Cd3Hg2Se5 (space group R3m) (-0.5% biaxial strain in the (10-10) plane) was studied in Stillinger-Weber (force field), where its energy relative to the unstrained cell equals 0.427 meV/atom and its mean in-plane stress, positive in tension equals -0.493 GPa.
tetragonal SrC2 (space group I4/mmm) (-1.5% biaxial strain in the (001) plane) was studied in LAK, where its energy relative to the unstrained cell equals 3.843 meV/atom and its mean in-plane stress, positive in tension equals -1.966 GPa.
Hf3N4 (space group C2/m) (-2.25% biaxial strain in the (001) plane) was studied in vdW-DF2, where its energy relative to the unstrained cell equals 17.00 meV/atom and its mean in-plane stress, positive in tension equals -8.878 GPa.
famatinite-type Cu3AsSe4 (-0.8% uniaxial strain along [001]) was studied in HSE06, where its energy relative to the unstrained cell equals 0.192 meV/atom and its uniaxial stress, positive in tension equals -0.357 GPa.